Calculated properties

| crystal | symmetry | system | method | remark | result |
|---|---|---|---|---|---|
| gallium arsenide | - | Ga_As-N_As, charge state 0, S = 1, approximately Cs symmetry | DD-PBE0 on HSE06 geometries | the ground state is unsure | N↑ − N↓ summed over all As atoms 0.73 electrons; N↑ − N↓ summed over all Ga atoms 1.27 electrons; N↑ − N↓ summed over all N atoms 0.00 electrons |
| gas-phase reaction Rh(C2H4)(acac) + HF → RhH(C2H4)(acac)F | - | acac: acetylacetonate | transition-state theory with Eckart tunneling on PW6B95-D3(BJ)//ωB97X-D3(BJ) | the same calculation in ωB97M-V missed its lab check on rates; may be far slower at low pressure | decadic logarithm of the reaction rate constant in cm³ per molecule per second at 100 °C in the high-pressure limit -15.4; decadic logarithm of the reaction rate constant in cm³ per molecule per second at 200 °C in the high-pressure limit -15.0; decadic logarithm of the reaction rate constant in cm³ per molecule per second at 300 °C in the high-pressure limit -14.6; decadic logarithm of the reaction rate constant in cm³ per molecule per second at 400 °C in the high-pressure limit -14.4 |
| amorphous In-Ga-Zn oxide (In:Ga:Zn = 1:2:1) | - | Ga atom (neighbours O at 1.84, 1.89 and 1.91 Å; H at 1.55 Å; nearest metal Zn at 2.95 Å; 1.55 Å from the defect) at an O vacancy holding one H (charge +1; as H on metal; the missing O was bonded to 1 In and 2 Ga; nearest metals Ga at 1.8 Å, Ga at 2.2 Å, In at 3.3 Å, In at 3.4 Å and Ga at 3.5 Å) | LAK ΔSCF on r²SCAN geometries | not checked against measurements; a learned potential made the glass; without the cell's charged background, about 0.2 eV higher per unit of positive charge | Ga 2p core-level binding energy shift relative to the Ga average in the defect-free film -0.15 eV |
| β-ZrF4 (100) surface | - | reaction Zr(tfac)4* → Zr vacancy + Zr(tfac)4(g) (tfac = trifluoroacetylacetonate) at a top Zr atom (originally bonded to 6 F), lateral cell area of 1.54 nm² | rev-vdW-DF2//r²SCAN+rVV10 | not checked against measurements; a state may be metastable; crowded by its periodic images | energy required for desorption of the etch product 2.00 eV |
| a-In–Ga–Zn–O with cation ratio In:Ga:Zn = 2:1:3 | - | Zn atom (bonded to 4 O; 2.82 Å from the defect) at interstitial H (charge -1; as a hydroxyl; nearest metals Zn at 2.3 Å, Zn at 2.3 Å, Zn at 2.5 Å, Zn at 2.6 Å and Zn at 2.8 Å) | HSE06 on r²SCAN geometries | such values missed their lab check; a learned potential made the glass; metals trap two of the electrons, and in HSE06 such forms are almost never as stable as charge +1; includes a lasting rearrangement of the glass | nuclear quadrupole coupling constant C_Q of ⁶⁷Zn 24.1 MHz |
| a-In–Ga–Zn–O with cation ratio In:Ga:Zn = 1:4:1 | - | O atom (bonded to 1 In, 2 Ga and 1 Zn; 2.89 Å from the defect) at an O vacancy (charge 0; the missing O was bonded to 2 Ga; nearest metals Ga at 1.7 Å, Ga at 1.7 Å, Zn at 2.7 Å, Ga at 2.9 Å and Zn at 3.1 Å) | r²SCAN | not checked against measurements; a learned potential made the glass; with the core hole its sign may differ | initial-state O 1s core-level binding energy shift relative to the O average in the defect-free film -0.02 eV; O 1s binding energy shift in the initial-state approximation, relative to the same atom without the defect -0.05 eV |
| Al7BN8 | Cm | K_i, alloy with ordered site occupancies | r²SCAN with HSE06 band edges | a lower state may be missing; the guest may have taken a host atom's site; the carriers may be the host's own; a further charge may be stable | minimum stable charge state 0.00 e |
| ruthenium | P63/mmc | randomly distributed substitutional I on Ru sites, c = 6.2/100 per lattice site | r²SCAN on PBEsol geometries | - | approximate Ru share of the projected DOS at the Fermi level 98 %; approximate I share of the projected DOS at the Fermi level 2 % |
| Si4O5N2 layer on Si(001) | - | Si dangling bond (backed by three Si, a model of the Pb1 centre) with Sb in place of the Si near the interface, depth in Si = 1.1 Å, relative to interface 2 | HISS | one site in one model; a metastable level in HSE06; the same calculation in HSE06 missed its lab check | +2/+1 CTL with respect to the VBM of Si 0.26 eV |
| amorphous-phase InGaZnO4 | - | O atom (of a hydroxyl; neighbours Ga at 1.91 Å (which has 4 O), Ga at 2.12 Å (5 O); H at 0.967 Å; 0.97 Å from the defect) at interstitial H (charge -1; as a hydroxyl; nearest metals Ga at 2.6 Å, Ga at 2.7 Å, In at 2.9 Å, Ga at 3.0 Å and Ga at 3.4 Å) | LAK ΔSCF on r²SCAN geometries | a learned potential made the glass; metals trap two of the electrons, and in HSE06 such forms are almost never as stable as charge +1; includes a lasting rearrangement of the glass; without the cell's charged background, about 0.2 eV higher per unit of positive charge | O 1s core-level binding energy shift relative to the O average in the defect-free film 1.47 eV |
| clean β-Si3N4(10-10) surface | - | surface N atom (bonded to H and 2 Si; level with the adsorbate-free surface's top heavy atom) beside reacted HCl (split into Cl (on Si) and H (on N)), adsorbed at an areal density of 0.76/nm² | PBEsol ΔSCF on r²SCAN+rVV10 geometries | its lab check passed, but had no case like this; other products may be lower | binding energy E_b of the nitrogen 1s level with respect to the vacuum level of the surface without adsorbates (calibrated to one measured line) 403.49 eV; N 1s core-level shift with respect to the substrate line -0.17 eV |
| SiH3N(CH3)2* → N(CH3)2* + SiH3* on Si-terminated Mo3Si(110) with 8.9 preadsorbed Si atoms/nm² | - | simulation cell of 1.35 nm² in the surface plane | r²SCAN+rVV10//rev-vdW-DF2 | the same calculation in rev-vdW-DF2 missed its lab check on clean surfaces' barriers; it binds differently on the clean surface | transition-state energy relative to that on the clean surface, both referenced to the gas phase -0.18 eV |
| monoclinic P21/c HfO2 co-doped with Sr (3.12%) and Nb (6.25%) on the cation sublattice | - | stress-free, Hf29Nb2SrO64 SQS supercell, one configuration | DFT-LDA | not checked against measurements | direction-averaged optical permittivity 5.10 |
| gaseous ZnMe(CF3) | - | name: methyl(trifluoromethyl)zinc | binary-encounter-Bethe (BEB) theory on G0W0 levels//ωB97X-D3(BJ) | not checked against measurements | total ionization cross section at an incident electron energy of 12 eV 0.119 Å²; total ionization cross section at an incident electron energy of 15 eV 0.630 Å²; total ionization cross section at an incident electron energy of 20 eV 2.41 Å²; total ionization cross section at an incident electron energy of 30 eV 5.80 Å²; total ionization cross section at an incident electron energy of 50 eV 9.25 Å²; total ionization cross section at an incident electron energy of 70 eV 10.6 Å² |
| N2H4 on the fluorinated (111) surface of bixbyite Y2O3 carrying 3.1 bridging F atoms per nm² | - | non-dissociative adsorption, θ = 0.52 nm⁻² | r²SCAN+rVV10 | - | closest bonding distance of adsorbate N to surface Y 2.63 Å; maximum adsorption-induced N–N bond length change 0.014 Å; largest change in N-H bond length on adsorption 0.007 Å |
| Si-O bond breaking by H2O in the water-solvated Si(OH)2F-OSi(OH)3 cluster model of SiO2 | - | with 1 more explicit water, in pure H2O, adduct-forming associative path | ωB97M-V/SMD//B3LYP-D4 | this method missed its lab check; the change with temperature is unreliable | effective activation Gibbs energy at 80 °C (maximum rise above the lowest preceding minimum, reactants included) 86.9 kJ/mol; log10 of the Eyring rate constant per bond (s⁻¹) in pure water at 80 °C 0.0; effective activation Gibbs energy at 160 °C (maximum rise above the lowest preceding minimum, reactants included) 102.4 kJ/mol; log10 of the Eyring rate constant per bond (s⁻¹) in pure water at 160 °C 0.6 |
| niobium disilicide | P6222 | Cu_Nb, rich limits from the elemental reference phases or the onset of spontaneous vacancy formation, neglecting secondary compound phases | optB86b-vdW on r²SCAN geometries | not checked against measurements | defect formation energy of dissolved Cu, Nb-rich chemical potentials, bulk Cu reference 3.25 eV; defect formation energy of dissolved Cu, Si-rich chemical potentials, bulk Cu reference 1.66 eV |
| gallium zinc oxide (amorphous, 1 Ga per 1 Zn) | - | O atom (bonded to 2 Ga and 1 Zn; 3.42 Å from the defect) at an O vacancy (charge +2; the missing O was bonded to 2 Ga and 1 Zn; nearest metals Ga at 2.7 Å, Ga at 3.2 Å, Ga at 3.3 Å, Zn at 3.4 Å and Ga at 3.5 Å) | HSE06 on r²SCAN geometries | such values missed their lab check; a learned potential made the glass; includes a lasting rearrangement of the glass | ¹⁷O quadrupolar coupling constant C_Q 4.18 MHz |
| AlN(10-10) surface with each top-layer Al capped by one NH2 and each top-layer N by one H | - | band of the Hf-N stretch of N bonded to two C and Hf (mixed with the rock of CH3 bonded to N; rock of CH3 bonded to C; one mode per cell) at the reacting site after the step N-H* + Hf(NEtMe)4 → N-Hf(NEtMe)3* + HNEtMe, lateral cell size 0.9 nm² | rev-vdW-DF2 | the product may have lower forms | harmonic normal-mode frequency 545 cm^-1 |
| Zn(C2H5)2(ads) on Rh(111) with an initial acetylacetonate coverage of 1.9 per nm² | - | 1.57 nm² cell, acac: acetylacetonate | rev-vdW-DF2 | an adsorbed state may be short-lived; only a state on top of the layer, and a chemisorbed one may have been missed; it may split as it lands | q_ads (Bader) 0.01 e; change in surface work function after adsorption 0.15 eV; highest unscaled harmonic adsorbate frequency ω_max 2989 cm^-1 |
| LiF(100) surface | - | ligand transfer F* + BFCl2 → Cl* + BF2Cl, which hands Cl to a top Li atom (originally bonded to 5 F), lateral cell area of 1.18 nm² | RPBE//r²SCAN+rVV10 | r2SCAN+rVV10 missed its lab check on barriers; a higher saddle may lie on the way; a lower path may exist; the saddle covers only a later part of the step | activation energy from the adsorbed state 0.27 eV; transition-state energy vs. reactants at infinite separation 0.21 eV |
| clean Ni(111) | - | ordered monolayer of the phosphonic acid C6H7O3P (R-PO(OH)2 → RPO3H* + ½ H2, R = phenyl) | r²SCAN+rVV10 on rev-vdW-DF2 geometries | this kind of calculation missed its lab check | most favourable monolayer density in terms of energy per molecule (of 3.21, 3.85 and 4.81) 3.85 molecules/nm² |
| amorphous Si2N2O | - | reaction Si-N + HCl → Si-Cl + H-N of one molecule with one Si-N bond, at one 1.76 Å bond picked as typical, with the attacked Si bonded to 1 O and 3 N, and the leaving N to 3 Si at angles of 134° and 139° to the bond | rev-vdW-DF2 on r²SCAN+rVV10 geometries | the same calculation in r2SCAN+rVV10 missed its lab check on reaction energies; a learned potential made the glass | E(product) − E(empty glass) − E(free molecule) 1.43 eV |
| the reaction CH3OH* → CH2OH* + H* on Mo/Si-terminated tetragonal MoSi2(110) | - | - | optB88-vdW//rev-vdW-DF2 | the same calculation in rev-vdW-DF2 missed its lab check; the barrier may be too low, as DFT didn't follow the whole path | energy barrier for the surface reaction from the adsorbed initial state 1.36 eV; E_TS − E(gas-phase reactant) 0.46 eV |